Calculated properties

| Crystal | Symmetry | Case | Functional | Remark | Result |
|---|---|---|---|---|---|
| hexagonal moly disulfide (MoS$_2$) | #194 | 2H structure, tensile strain applied along [10-10], other strain components free to relax | r²SCAN+rVV10 | - | strain energy at 1% tensile strain 1.2 meV/atom; strain energy at 2.5% tensile strain 7.2 meV/atom; strain energy at 5% tensile strain 27.4 meV/atom; strain energy at 7.5% tensile strain 58.6 meV/atom; strain energy at 10% tensile strain 98.9 meV/atom; strain energy at 12.5% tensile strain 146.9 meV/atom |
| single Au adatom at an A step (with a square microfacet) of Ti(0001) | - | - | transition-state theory on r²SCAN+rVV10 with PBEsol's prefactor | this method missed its lab check on barriers; only a scale, as the barrier is under 3 kT | per-path rate constant for adatom hopping on the terrace at 100 °C 1e+11 s⁻¹; per-path rate constant for adatom hopping on the terrace at 250 °C 2.2e+11 s⁻¹; per-path rate constant for adatom hopping on the terrace at 400 °C 3.4e+11 s⁻¹ |
| 4H-SiC(000-1) surface with every top-layer C capped by one H, after 6.1 H per nm² are exchanged for F | - | in-plane supercell area: 0.98 nm2 | r²SCAN+rVV10 | a rebuilt layer, which a real surface needn't reach; on the hexagonally stacked one of this polytype's two terraces | initial mean Bader charge of surface Si later bonded to 1 added F 2.91 e; mean Bader charge of surface Si bonded to 1 added F, after modification 3.00 e; average initial length of the Si–C back bonds left unbroken by the modification, for surface Si atoms that bond to 1 added F 1.873 Å; mean interatomic distance along intact Si–C back bonds in the modified surface, for surface Si binding 1 added F 1.900 Å |
| amorphous Ga2O3 | - | O atom (bonded to 3 Ga; 3.58 Å from the defect) at interstitial H (charge -1; as a hydroxyl; nearest metals Ga at 2.5 Å, Ga at 2.6 Å, Ga at 2.9 Å, Ga at 3.2 Å and Ga at 3.2 Å) | HSE06 on r²SCAN geometries | such values missed their lab check; a learned potential made the glass; it may ionize in a larger cell; metals trap two of the electrons | C_Q(¹⁷O) 4.17 MHz |
| gas-phase dissociative electron attachment e⁻ + Fe(C2Me2)(CO)4 → Fe(CO)4⁻ + MeC≡CMe | - | C2Me2: 2-butyne | ωB97M-V//ωB97X-D3(BJ) | not checked against measurements; the double hybrid and the other functionals disagree | E$_{th}$ (thermochemical, 0 K) -0.94 eV |
| dimerized Si(100) slab (2×1 reconstruction, one terminal H per dimer atom) | - | band of the C-C stretch of CH3 bonded to C (mixed with the rock of CH3 bonded to C; the 3rd highest in wavenumber of 3 such; 4 modes per cell) at the reacting site after the step Si-H* + Hf(NEt2)4 → Si-Hf(NEt2)3* + HNEt2, slab model with a cell area of 1.2 nm² | r²SCAN+rVV10 | not checked against measurements; the product may have lower forms | integrated IR absorption intensity per cell, polarised along the surface normal 1.7 km/mol |
| gaseous MoCl(CO)4 | - | name: tetracarbonylchloromolybdenum | binary-encounter-Bethe (BEB) theory on G0W0 levels//ωB97X-D3(BJ) | not checked against measurements | maximum total ionisation cross section by electron impact 20.9 Å²; electron energy E$_{max}$ at peak ionization cross section 82 eV |
| Cu(hfac)(cod) adsorbed on Al-terminated θ-CuAl2(001) precovered with 3.8 CH3 per nm² | - | 1.83 nm² cell, cod: 1,5-cyclooctadiene, hfac: hexafluoroacetylacetonate | rev-vdW-DF2 | the surface itself rearranges; a bond is so stretched that an adsorbate may be little more than its pieces; an adsorbed state may be short-lived; it may split as it lands; the search may have missed a lower arrangement of the layer | net Bader charge of the adsorbate -2.31 e; ΔWF on adsorption -0.25 eV; highest adsorbate normal-mode frequency (harmonic approximation) 3094 cm⁻¹ |
| amorphous oxide of In and Ga in the atomic ratio 1:5 | - | O atom (bonded to 2 Ga at 1.81 to 1.82 Å), sample 8, generated by quenching, no defect introduced | LAK on r²SCAN geometries | such values missed their lab check; a learned potential made the glass; the sign means little, as η is near 1 | C_Q(¹⁷O) -4.69 MHz |
| free-standing slab model of the (011) surface of polar orthorhombic Pmn2_1 HfO$_2$ containing 5 cation layers | - | indexing cell 3.4 Å × 5.1 Å × 3.8 Å, O-to-NH substitution density of 2 per 43 Å² per side | r²SCAN on r²SCAN+rVV10 geometries | not checked against measurements; it may have no barrier to the lower form; sensitive to the arrangement of H; only metastable | vacuum-level shift on going from the negatively to the positively polarised face -2.17 eV |
| SiCl$_3$* → SiCl$_2$* + Cl* on Ru/Si-terminated CsCl-type RuSi(110) with 14.4 Si/nm² preadsorbed | - | periodic surface cell of 0.97 square nanometres | harmonic transition-state theory on r²SCAN+rVV10//rev-vdW-DF2 | the same calculation in rev-vdW-DF2 missed its lab check on clean surfaces' barriers; the surface itself rearranges | log10 of the reverse reaction rate per site in s⁻¹ at unit coverages and 300 °C 6.4 |
| amorphous oxide of In and Zn in the atomic ratio 2:1 | - | mean spectrum of 8 random O atoms, defect-free, melt-quenched sample 7, broadened by 1 eV, energy scale aligned to the experimental peak of ZnO | r²SCAN with a full core hole | not checked against measurements; a learned potential made the glass | O K-edge absorption cross section at the 1st of 2 peaks 0.94 Mb; maximum cross-section σ$_{max}$ of O K-edge absorption peak 2 of 2 0.78 Mb |